Calculated properties

We ran ωB97X-D3(BJ) on gaseous TiCl3(hfac) (name: trichloro(hexafluoroacetylacetonato)titanium) and found that its shortest centre–ligand Ti–Cl bond distance is 2.173 Å, its max. central atom-ligand distance d(Ti-Cl) is 2.186 Å, its shortest centre–ligand Ti–O bond distance is 1.931 Å, its max. central atom-ligand distance d(Ti-O) is 2.105 Å, its minimum bond angle θ(Cl–Ti–Cl) is 99 deg and its maximum Cl–Ti–Cl valence angle is 115 deg.